InGa2Al3N6 (P3m1, trigonal), silicon dopant on an aluminum site (SiAl) (site 2 of 3), 1 in 9 | DFT-PBE | a-axis lattice constant: 3.209 Å | c: 15.98 Å | average of the 4 shortest interatomic distances from the doping site: 1.806 Å | relative change in volume per atom: 0.137 %